{"compound": "the reaction CoH(PF3)4* → Co(PF3)4* + H* on Si-terminated CoSi2(111) precovered with 6.1 Co per nm²", "system": "1.49 nm² cell", "method": "harmonic transition-state theory on r²SCAN+rVV10//rev-vdW-DF2", "remark": "the same calculation in rev-vdW-DF2 missed its lab check on clean surfaces' barriers; may include the slab's own magnetism; an adsorbed state may be short-lived; the barrier may be far too high, as the path may not begin at the reactant's lowest pose; the program warned about an electronic state; only an estimate, as no saddle converged; may be too fast, as any rise to the separated fragments isn't counted", "log10(k_f/s⁻¹) at 200 °C": 9.7, "log10(k_f/s⁻¹) at 300 °C": 10.0, "log10(k_f/s⁻¹) at 400 °C": 10.1}
{"compound": "CH3CH(CH3)OH(ads) → CH3C(CH3)OH(ads) + H(ads) on Mo(110) at an O precoverage of 10.7 nm⁻²", "system": "in-plane cell area 1.12 nm²", "method": "harmonic transition-state theory on r²SCAN+rVV10//rev-vdW-DF2", "remark": "the same calculation in rev-vdW-DF2 missed its lab check on clean surfaces' barriers; the layer has a lower arrangement that the search missed; may be too fast, as any rise to the separated fragments isn't counted", "log10(k_f/s⁻¹) at 200 °C": -1.4, "log10(k_f/s⁻¹) at 300 °C": 1.0, "log10(k_f/s⁻¹) at 400 °C": 2.7}
{"compound": "the reaction RuF5* → RuF4* + F* on Ru(0001) precovered with 11.8 H per nm²", "system": "1.02 nm² cell", "method": "harmonic transition-state theory on rev-vdW-DF2", "remark": "this method missed its lab check on clean surfaces' barriers; may be too fast, as any rise to the separated fragments isn't counted", "log10(k_f/s⁻¹) at 200 °C": 9.6, "log10(k_f/s⁻¹) at 300 °C": 10.3, "log10(k_f/s⁻¹) at 400 °C": 10.8, "log10(s_r) at 300 °C, with s_r the reactive sticking coefficient without blocking by the layer": 0.0}
{"compound": "loss of one H atom from adsorbed CCHCHCHC to the surface, forming CCHCHCC* and H*, on Si-terminated Mo5Si3(110)", "method": "harmonic transition-state theory on r²SCAN+rVV10//rev-vdW-DF2", "remark": "the same calculation in rev-vdW-DF2 missed its lab check on barriers; the barrier may be too low, as DFT didn't follow the whole path; a much lower path may exist", "log10(k_f/s⁻¹) at 200 °C": -2.1, "log10(k_f/s⁻¹) at 300 °C": 0.8, "log10(k_f/s⁻¹) at 400 °C": 2.8, "log10 of the backward rate constant in site⁻¹ s⁻¹ at 300 °C and unit coverages": 4.1}
{"compound": "HCOOH(ads) → CHOH(ads) + O(ads) on Ir(211) at a F precoverage of 12.8 nm⁻²", "system": "in-plane cell area 1.09 nm²", "method": "harmonic transition-state theory on optB88-vdW//rev-vdW-DF2", "remark": "the same calculation in rev-vdW-DF2 missed its lab check on clean surfaces' barriers; the layer rearranges into a higher form than its reference, and a lower one may exist; the barrier may be too low, as DFT didn't follow the whole path", "log10(k_f/s⁻¹) at 200 °C": -13.6, "log10(k_f/s⁻¹) at 300 °C": -9.1, "log10(k_f/s⁻¹) at 400 °C": -5.9, "log10 of the backward rate constant in site⁻¹ s⁻¹ at 300 °C and unit coverages": -4.0, "log10(s_r) at 300 °C, with s_r the reactive sticking coefficient without blocking by the layer": -16.4}
{"compound": "BOC(CH3)(CHC(CH3)(O))* → acac* + B* on the Rh(100) surface", "system": "acac: acetylacetonate", "method": "harmonic transition-state theory on rev-vdW-DF2", "remark": "this method missed its lab check on barriers", "log10(k_f/s⁻¹) at 200 °C": 1.2, "log10(k_f/s⁻¹) at 300 °C": 3.3, "log10(k_f/s⁻¹) at 400 °C": 4.7, "log10 of the backward rate constant in site⁻¹ s⁻¹ at 300 °C and unit coverages": 5.0}
{"compound": "the reaction Al(acac)I2* → AlI2* + acac* on Al/Cu-terminated θ-CuAl2(101)", "system": "acac: acetylacetonate", "method": "harmonic transition-state theory on optB88-vdW//rev-vdW-DF2", "remark": "the same calculation in rev-vdW-DF2 missed its lab check on barriers; the path may rise further; only an estimate, as no saddle converged", "log10(k_f/s⁻¹) at 200 °C": 12.3, "log10(k_f/s⁻¹) at 300 °C": 12.8, "log10(k_f/s⁻¹) at 400 °C": 13.1, "base-10 logarithm of the reactive sticking coefficient at 300 °C": 0.0}
{"compound": "dissociation of adsorbed H2 into 2 adsorbed H on Si-terminated tetragonal WSi2(112) precovered with Cl at 8.0 atoms/nm²", "system": "in-plane cell area 1.24 nm²", "method": "harmonic transition-state theory on r²SCAN+rVV10//rev-vdW-DF2", "remark": "the same calculation in rev-vdW-DF2 missed its lab check on clean surfaces' barriers; the surface itself rearranges; the layer has a lower arrangement that the search missed; may include a further rebuilding of the surface; the saddle is mainly another motion than the bond's breaking", "log10(k_f/s⁻¹) at 200 °C": 3.5, "log10(k_f/s⁻¹) at 300 °C": 4.7, "log10(k_f/s⁻¹) at 400 °C": 5.5}